| compound | space group | method | remark | magnetic moment per atom [μB per atom] |
|---|---|---|---|---|
| BeNiMn6Nb4 | P-3m1 | PBEsol | - | 0.00 |
| Ni2YLaTe5 | Cmcm | r2SCAN+rVV10 | - | 0.00 |
| Zr5O3 | Cm | r2SCAN | - | 0.00 |
| Nb2RuO7 | P21212 | r2SCAN+rVV10 | - | 0.00 |
| Ni9Ba | P-3 | r2SCAN | the magnetic order is undecided | 0.62 |
| GeNbO | P21/c | r2SCAN | the magnetic order is undecided | 0.01 |
| La3Si3Sb | P4/mmm | r2SCAN | - | 0.00 |
| BiSbS | P-3m1 | r2SCAN+rVV10 | - | 0.00 |
| CrFe3As3 | P63/mmc | r2SCAN+rVV10 | - | 1.53 |
| TaOI2Br | Cm | r2SCAN+rVV10 | - | 0.00 |
| AlZnMgLiTe4 | I-4 | r2SCAN+rVV10 | - | 0.00 |
| ZrTiO3 | Ibca | r2SCAN+U | - | 0.00 |
| ZnGaSnSb3 | I4mm | r2SCAN+rVV10 | - | 0.00 |
| InHfSbS5 | C2/m | r2SCAN+rVV10 | - | 0.00 |
| Na10Ni7Al12O36 | C2/m | r2SCAN | the magnetic order is undecided | 0.03 |
| RhPdSn | Pnma | r2SCAN | - | 0.00 |
| GaNiMn2 martensite | I-4m2 | r2SCAN | - | 0.11 |
| B2 CoTi | - | r2SCAN | - | 0.45 |
| AlWNi2 | Pm-3m | r2SCAN | the magnetic order is undecided | 0.10 |
| SiNBr | Pbca | rev-vdW-DF2 | - | 0.00 |
| MgZrSnO4 | P-1 | r2SCAN+rVV10 | - | 0.00 |
| Mg5Rh(CN2)6 | C2/m | r2SCAN | - | 0.00 |
| GaMnMg2LaP4 | P3m1 | r2SCAN+rVV10 | - | 0.00 |
| MgB2C6 | F222 | r2SCAN | - | 0.00 |
| zinc zirconate | P63mc | r2SCAN | - | 0.00 |
| AlO4N | P21 | r2SCAN | - | 0.00 |
| Cu3SrSbO5 | P2221 | r2SCAN | - | 0.00 |
| In2Fe4NaSbO12 | R3 | r2SCAN+U | - | 0.00 |
| AuSnO4B | Pnma | r2SCAN+rVV10 | - | 0.00 |
| VHfAg2O5 | Pbcn | r2SCAN+U | - | 0.00 |
| lithium cyanide | Cmcm | r2SCAN | - | 0.00 |
| TaMn2Fe6 | Cmc21 | r2SCAN | - | 1.88 |